Calculated properties

## F/InP(110) with 4.1 F atoms nm⁻² adsorbed on the originally clean surface, reaction F(g) → F(surface), 1.47 nm^2 surface supercell
r²SCAN+rVV10 results
remark: this method missed its lab check on metals; a rebuilt layer, which a real surface needn't reach
mean reaction energy (from zero up to this coverage): -4.36 eV

## gas-phase dissociative electron attachment e⁻ + Zr(MeCp)Me → ZrMe⁻ + MeCp
ωB97M-V//ωB97X-D3(BJ) results
remark: not checked against measurements
thermochemical threshold energy at 0 K: 3.81 eV

## monoclinic ZrO<sub>2</sub> (space group P21/c) with 12.5% Si on the cation sublattice, the dopants stacked plane by plane in adjacent cation planes perpendicular to the c axis of the polar phase, Zr<sub>28</sub>Si<sub>4</sub>O<sub>64</sub> periodic cell, no epitaxial constraint, relaxed lattice
HSE06 results
remark: not checked against measurements; the monoclinic phase is strongly distorted
calculated band gap (counting any defect levels): 5.3 eV

## GaAs (space group F-43m), As on Ga's site at the coherent twin boundary on (111), a rotation twin, charge 0, relative to its site in the bulk
HSE06 on r²SCAN geometries (VASP) results
remark: not checked against measurements
site energy (1.2 Å from the fault's middle towards the anion face, in hexagonal stacking): -0.054 eV
site energy (2.0 Å from the fault's middle towards the cation face, in cubic stacking): -0.115 eV

## OSG network (SiCOH) of composition Si<sub>32</sub>C<sub>16</sub>O<sub>48</sub>H<sub>32</sub> whose bridging units are 25% CH<sub>2</sub>, reaction Si-O + NH3 → Si-NH2 + H-O of one molecule with one Si-O bond, at the saddle point, for one site chosen for a low-lying TS (bond length 1.62 Å, attacked Si neighbors: 4 O, leaving O neighbors: 2 Si, Si–O–Si angle: 162°)
r²SCAN+rVV10 results
remark: the glass is a bond-switching model
imaginary wavenumber with the rest of the glass held still: 224 cm-1
distance from the attacked Si to the leaving O: 2.47 Å
distance from the attacked Si to the molecule's N: 1.85 Å
distance from the molecule's N to the transferred H: 1.08 Å
distance from the leaving O to the transferred H: 1.55 Å

## MgO (magnesium oxide) (space group Fm-3m), point defect Zr<sub>Mg</sub>
r²SCAN with HSE06 band edges results
zero phonon line (hole capture at charge +1): 4.95 eV
relaxation energy (hole capture at charge +1): 1.33 eV
mean phonon energy (hole capture at charge +1): 80 meV
lower bound on the Huang Rhys factor (hole capture at charge +1): 16.6
classical barrier to nonradiative capture (hole capture at charge +1): 2.47 eV
emission width at 300 K (hole capture at charge +1): 0.80 eV

## OH-terminated amorphous SiO<sub>2</sub> (4.1 OH nm⁻²), dimethylbis(methylcyclopentadienyl)hafnium adsorbed on a full inhibitor layer of bis(dimethylamino)dimethylsilane (bound by SiMe2(NMe2)2 + H* → SiC4H12N* + C2H7N; 2.1 per nm²), simulation cell cross-section 1.45 nm²
transition-state theory on optB88-vdW//r²SCAN+rVV10 results
remark: not checked against measurements; one patch of a glass that a learned potential made; the slab has a lower form; with estimated vibrations
Arrhenius activation energy of molecular desorption (250 °C): 1.10 eV
log10 of the rate constant of molecular desorption in s⁻¹ (150 °C): 5.2
log10 of the rate constant of molecular desorption in s⁻¹ (250 °C): 7.8
log10 of the rate constant of molecular desorption in s⁻¹ (350 °C): 9.4

## a-HfO<sub>2</sub>/a-SiO<sub>2</sub> interface with a nearby oxygen vacancy, 2.7 Å from interface 1 in a-HfO<sub>2</sub>, coordinated by 3 Hf
TASK results
remark: one site in one model; includes a wider rearrangement of the stack; not converged with the cell's size; a lower structure may be missing; the same calculation in HSE06 missed its lab check
transition level above valence band of amorphous HfO2 (+2/+1): 3.67 eV

## Rh grown pseudomorphically on Au(110)
RPBE results
remark: the same calculation in r2SCAN+rVV10 missed its lab check on wetting; two layers have merged into one denser, buckled layer
energy per atom to add monolayer 3 from the unstrained bulk metal: 0.19 eV

## cyclo[C(CH<sub>2</sub>CH<sub>3</sub>)CH(O)CHCHCHCH]* → cyclo[C(CH<sub>2</sub>CH<sub>2</sub>)CH(O)CHCHCHCH]* + H* on Ru(10-15)
rev-vdW-DF2 results
C-H distance in the transition state (breaking bond): 1.51 Å
magnitude of the transition state's imaginary frequency (rigid slab): 953 cm-1
net Bader charge on the adsorbate in the transition state: -0.96 e
zero-point correction to the forward barrier: -0.16 eV

## diamond cubic silicon, Pt<sub>Si</sub>-B<sub>Si</sub>, charge -1, Cs symmetry, atom: the defect's B, with 3 Si and 1 Pt as neighbours
r2SCAN results
on-site force constant (stiffest axis, with all other atoms held): 16.5 eV/Å²
on-site force constant (middle axis, with all other atoms held): 9.99 eV/Å²
on-site force constant (softest axis, with all other atoms held): 8.67 eV/Å²

## gas-phase reaction Ga(NMe2)(OH)2 → Ga(NMe2)(OH) + OH
PBE0-D3(BJ) results
remark: not checked against measurements
bond dissociation enthalpy at 298 K: 413.8 kJ/mol
reaction entropy at 298 K and 1 bar: 157 J/(mol K)

## H2O2 adsorbed on bare Mo(110), coverage 0.89 per nm², reacted: split into 2 × OH (on Mo), 1 O-O bond opened
vdW-DF2 results
shortest bond from adsorbate O to surface Mo: 2.19 Å

## SiF<sub>3</sub>N(CH<sub>3</sub>)<sub>2</sub> on a C54 TiSi<sub>2</sub>(131) surface terminated by both Si and Ti atoms (indexed with a < b < c)
rev-vdW-DF2 results
remark: this method missed its lab check on binding energies
harmonic free energy of adsorption at 10 Pa (200 °C): 0.31 eV
harmonic free energy of adsorption at 10 Pa (300 °C): 0.59 eV
harmonic free energy of adsorption at 10 Pa (400 °C): 0.87 eV

## wz-GaN:Be,Si with 12.5% Be and 12.5% Si as percentages of all cation sites, stress-free, Ga<sub>36</sub>Be<sub>6</sub>Si<sub>6</sub>N<sub>48</sub> SQS supercell, one configuration
r2SCAN results
remark: not checked against measurements
electromechanical coupling kt²: 0.5 %

## TiAl3 (space group I4/mmm), Cu migration by the vacancy mechanism, on Al's site, paired with a vacancy of Al
optB86b-vdW on r²SCAN geometries results
remark: not checked against measurements; activation energies built on it missed their lab check
migration barrier (within the (001) plane): 1.29 eV
upper bound on the migration barrier (in all three dimensions): 1.72 eV
top of the highest hop in which the guest moves (above the lowest guest-vacancy pair): 1.29 eV